Computed values

r2SCAN with HSE06 band edges run on ZnInGaO4 in R3m, Zn-site vanadium (remark: a further charge may be stable; this method missed its lab check) finished: highest stable charge = 3 e, lowest stable charge = 0.00 e
DFT (r2SCAN) run on H_i in a-In-Zn-O (In:Zn = 1:1), 162-atom sample no. 4, Fermi level at the conduction band minimum, against ½H2 (remark: a learned potential made the glass; not checked against measurements; includes a lasting rearrangement of the glass) finished: formation energy at the most stable site (charge -1, as a hydroxyl beside two trapped electrons) = 0.11 eV
transition-state theory on ωB97M(2)//PBE0-D3(BJ) run on the gas-phase reaction BCl2(NEtMe) → BCl2(NHMe) + C2H4 (remark: not checked against measurements) finished: log10 of the high-pressure rate constant in s⁻¹ (200 °C) = -24.9, log10 of the high-pressure rate constant in s⁻¹ (300 °C) = -18.0, log10 of the high-pressure rate constant in s⁻¹ (400 °C) = -13.2
HSE06 ΔSCF on r2SCAN+rVV10 geometries run on a-SiO2 (4.1 OH/nm²), O atom (in C4H10OSi; bonded to C and Si; accepting an H bond from O) of the adsorbed product of the step O-H* + O-Si(nPr)(OMe)2* → (O)2Si(nPr)(OMe)* + MeOH (earlier: Si(nPr)(OMe)3 binds at O-H and loses OMe as MeOH), coverage 0.69 per nm² (remark: not checked against measurements; one small patch, and a learned potential made the glass; the surface is metastable, as it has a lower form; the product may have lower forms) finished: core-level O 1s binding-energy shift (relative to O bonded to C and Si in gaseous Si(nPr)(OMe)3) = 0.64 eV
RPA@PBEsol//r2SCAN+rVV10 run on hydroxylated m-HfO2(-111) with singly coordinated and bridging OH at 2.3 and 2.3 per nm² respectively, after HCl adsorption of 6.1 per nm², reaction HCl(g) → HCl(surface, split or whole), 1.31 nm² cell (remark: not checked against measurements) finished: mean reaction energy (from zero up to this coverage) = -1.15 eV
ωB97M-V//ωB97X-D3(BJ) run on gas-phase ion-pair formation e⁻ + GaCpMe2 → GaCpMe⁺ + CH3⁻ + e⁻ (remark: not checked against measurements) finished: thermochemical threshold energy at 0 K = 8.39 eV
harmonic transition-state theory on RPBE//rev-vdW-DF2 run on dissociation step *Al(CH2CHCH2)I2 → *AlI2 + *CH2CHCH2 on the (110) facet of CoAl terminated by both Al and Co (remark: a bond is so stretched that an adsorbate may be little more than its pieces; only an estimate, as no saddle converged) finished: log10 of the backward rate constant in s⁻¹ (300 °C, per site at unit coverages) = 0.8
DFT (LDA) run on GaN in the flat-layer P6_3/mmc-type hexagonal structure (planarity imposed), 25% of cation sites occupied by Sc, clamped to the wurtzite phase's (0001) plane at -3% biaxial strain, one quasi-random Ga36Sc12N48 cell (remark: not checked against measurements) finished: lattice constant a = 3.142 Å, lattice constant c = 5.449 Å
r2SCAN+rVV10 run on a free-standing (110) film of 5 cation layers cut from α-PbO2-type (Pbcn) SnO2, indexed on a 4.7 × 5.7 × 5.2 Å cell, bare (remark: not checked against measurements; the k-mesh can miss a band edge) finished: ionisation energy (mean of both faces) = 7.44 eV, electron affinity (mean of both faces) = 5.74 eV, theoretical band gap (counting any surface states) = 1.70 eV
DFT (r2SCAN) run on wurtzite ZnO in P63mc, Pb on Zn's site, charge 0 (remark: such values missed their lab check, which had only other elements) finished: initial-state Zn 2p binding-energy shift from the perfect crystal (mean over 9 atoms 3.3 Å from the defect's centre) = 0.10 eV, initial-state Zn 2p binding-energy shift from the perfect crystal (one atom 3.4 Å from the defect's centre) = 0.06 eV
HSE06-D3(BJ)//r2SCAN+rVV10 run on fluorinated β-Ga2O3(010), with 11.6 F per nm², ligand transfer F* + AlCl(CH3)2 → Cl* + AlF(CH3)2, which hands Cl to a top Ga atom (originally bonded to 3 F and 2 O; already with 1 Cl in place of as many F), 1.37 nm² cell (remark: r2SCAN+rVV10 missed its lab check on barriers; a higher saddle may lie on the way; other bonds change too; the ligand ends on another atom; the surface is metastable, as it has a lower form) finished: overall barrier (largest rise from any state to a later one, desorption included) = 1.45 eV
rev-vdW-DF2 run on atomic C adsorbed on Ru(0001) precovered with 3.9 CN per nm², 1.02 nm² cell (remark: this method missed its lab check on clean surfaces) finished: formation energy (against CH4(g) and H2(g)) = 1.59 eV, change in adsorption energy from the clean surface (positive if weaker) = 0.49 eV
ωB97M-V//ωB97X-D3(BJ) run on the gas-phase ion-pair formation e⁻ + Al(NEt2) → Al⁻ + NEt2⁺ (rearranged) + e⁻ (remark: not checked against measurements) finished: thermochemical threshold energy at 0 K = 8.51 eV
B3LYP-D4/C-PCM run on the intermediate in the aqueous cleavage of the Si-N bond of Si(OH)2-NH in the ring Si(OH)2NH(SiH2NH) (a cluster model of silicon nitride) by OH⁻, 3 further explicit waters, etchant at 1 mol/L, associative path; at this point: adduct finished: Si-N distance (bond to the leaving group) = 1.956 Å
rev-vdW-DF2 run on loss of one H atom from adsorbed C2H5 to the Ir(111) surface, leaving CH3CH* and H* (remark: not checked against measurements) finished: reaction energy (each species adsorbed separately) = -0.16 eV
HSE06 on r2SCAN+rVV10 geometries run on tetragonal (P42/nmc) ZrO2 with Ba on 3.12% of the cation sites and compensating vacancies on 1.56% of the O sites, clamped to the polar phase's (001) plane at -3% biaxial strain, in its own lowest orientation, one quasi-random Zr31BaO63 cell (remark: not checked against measurements) finished: highest filled level relative to the polar Pca21 film's (aligned at the anions) = -0.07 eV, lowest empty level relative to the polar Pca21 film's (aligned at the anions) = 0.18 eV